Q: What does DFT-HSE06 give for Cs2KRbTe4Se2 in Cm, No. 8?
A: The formation energy referenced to the Cm phases of Cs2KRbTe6 and Cs2KRbSe6 is 44.61 meV/atom.

Q: What does DFT-HSE06 give for a (100)-oriented surface of CaMgIn in P4/nmm, No. 129 (8.9 Å slab)?
A: The vacuum work function is 3.21 eV.